Our DFT code (LDA) run on Sb in a dilute Cu–Sb alloy at 350 °C and +0.6 GPa (remark: positive pressure is hydrostatic tension) finished: E_bind(sol–vac) = 0.592 eV, ΔV_rel(solute) = 11.0 Å^3, jump-rate prefactor = 3.57 THz, log10 of the solute diffusion coefficient in cm²/s = -15.25
PBEsol run on Tl in a dilute Cu–Tl alloy at 430 °C and +1.5 GPa (remark: positive pressure is hydrostatic tension) finished: E_bind(sol–vac) = 0.396 eV, exchange barrier = 0.290 eV
VASP (PBE) run on Sb solute in Ag at T = 240 °C finished: E_bind(sol–vac) = 0.260 eV, exchange barrier = 0.458 eV, ΔV_rel(solute) = 7.69 Å^3, log10 of the solute diffusion coefficient in cm²/s = -14.05
Our DFT code (LDA) run on Tl in a dilute Ag–Tl alloy at 425 °C and +0.7 GPa (remark: positive pressure is hydrostatic tension) finished: E_bind(sol–vac) = 0.197 eV, exchange barrier = 0.391 eV, jump-rate prefactor = 1.51 THz, log10 of the solute diffusion coefficient in cm²/s = -14.21